DFT (r2SCAN) predicts that SnZnMn4C2 (P-6m2, hexagonal) has an elastic constant (C11) of 220 GPa, an elastic constant (C12) of 64.8 GPa, an elastic constant (C13) of 43.6 GPa, an elastic constant (C33) of 195 GPa and an elastic constant (C44) of 55.1 GPa.

r²SCAN+U+rVV10 predicts that Fe2CaCl8 (C2/c, monoclinic) has a magnetic moment of 0.00 μB per atom.

r²SCAN+rVV10 gives CuPrSrTe3 (Cmcm, orthorhombic) a formation energy of -1.41 eV per atom.

r²SCAN+U+rVV10 gives (NH4)2Fe(C2O4)Cl3·2H2O (P21/m, monoclinic) a mean Bader basin volume (N) of 16.2 Å³, a mean Bader basin volume (H) of 2.5 Å³, a mean Bader basin volume (Fe) of 8.4 Å³, a mean Bader basin volume (C) of 5.2 Å³, a mean Bader basin volume (O) of 17.1 Å³ and a mean Bader basin volume (Cl) of 32.2 Å³.